Simulation summary

HSEsol gives Mg3ZnO4 (C2/m) a theoretical energy gap of 5.00 eV.